| crystal | space group | case | theory | result |
|---|---|---|---|---|
| Mg$_{2}$TaO$_{4}$ | #8 | spin-restricted | r2SCAN | density 6.18 g/cm³; cohesive energy 6.15 eV/atom |
| Zn$_{2}$Sn$_{2}$As$_{3}$P | #164 | - | r2SCAN+rVV10 | density 5.84 g/cm³; energy above competing phases 221 meV/atom; cohesive energy 2.91 eV/atom; states at Fermi level 0.40 per eV per atom |
| BaNiC | #11 | - | r2SCAN | density 5.49 g/cm³; energy above competing phases 170 meV/atom; cohesive energy 4.72 eV/atom; states at Fermi level 0.35 per eV per atom |
| Al$_{2}$BN$_{3}$ | #5 | - | r2SCAN | density 3.06 g/cm³; energy above competing phases 55 meV/atom; cohesive energy 6.12 eV/atom |
| Co$_{5}$Ni$_{3}$ | #229 | - | r2SCAN | density 8.94 g/cm³; energy above competing phases 113 meV/atom; cohesive energy 4.61 eV/atom; states at Fermi level 1.00 per eV per atom |
| GeBPO$_{5}$ | #14 | spin-restricted | r2SCAN+rVV10 | density 3.18 g/cm³; cohesive energy 5.71 eV/atom |
| Y$_{2}$ZnRuO$_{6}$ | #14 | - | r2SCAN | density 5.81 g/cm³; energy above competing phases 62 meV/atom; cohesive energy 5.90 eV/atom |
| ordered Bi$_{2}$Te$_{0.5}$S$_{2.5}$ | #36 | - | r2SCAN+rVV10 | density 6.93 g/cm³; energy above competing phases 20 meV/atom; cohesive energy 3.21 eV/atom |